When defect complex of an oxygen vacancy and an added sulfur atom near the a-HfO2/a-In3GaZn2O8 heterointerface (0.5 Å into the a-In3GaZn2O8 from interface 1) is calculated with HSE06 hybrid DFT (remark: one site in one model; a metastable level; the glass itself may hold the carrier; includes a wider rearrangement of the stack; this method missed its lab check), the thermodynamic transition level ε(+3/+2) relative to the valence band maximum of amorphous In3GaZn2O8 is 0.37 eV.
We ran TASK on vacant O site near the boundary between non-crystalline Al2O3 and non-crystalline In3GaZn2O8 (1.3 Å into the a-Al2O3 from interface 1) (remark: one site in one model; a metastable level in HSE06; the same calculation in HSE06 missed its lab check) and found that its thermodynamic transition level ε(+1/0) relative to the valence band maximum of amorphous In3GaZn2O8 is 1.91 eV.